First-principles data

compound	case	theory	remark	¹¹⁵In quadrupolar coupling constant C_Q [MHz]	quadrupole asymmetry parameter η
melt-quenched amorphous InGaZnO4 (quench rate 270 K/ps)	In atom (with a share of the trapped electrons; neighbours O at 2.14, 2.23, 2.24, 2.38 and 2.63 Å; nearest metal In at 2.80 Å; 5.23 Å from the defect) at an O vacancy holding one H (charge -1; as H on metal; the missing O was bonded to 2 In and 2 Ga; nearest metals Ga at 1.8 Å, Ga at 2.3 Å, In at 2.5 Å, Zn at 3.4 Å and In at 3.5 Å)	HSE06 on r2SCAN geometries	such values missed their lab check, which had only other elements; a learned potential made the glass; the structure isn't a minimum in HSE06; it may ionize in a larger cell; metals trap two of the electrons, and in HSE06 such forms are almost never as stable as charge +1; includes a lasting rearrangement of the glass	-333	0.75